vapor-phase oxidative addition (OA) step RhCl3 + H2O → RhH(OH)Cl3 / ωB97X-D3(BJ) (remark: a species has a lower, rearranged form) / Hirshfeld charge on the Rh in the product 0.56 e
oxidative addition reaction RhH(CO)<sub>3</sub> + SiHCl<sub>3</sub> → RhH<sub>2</sub>(SiCl<sub>3</sub>)(CO)<sub>3</sub> in the gas phase / ωB97X-D3(BJ) / Hirshfeld charge on the Rh in the product 0.17 e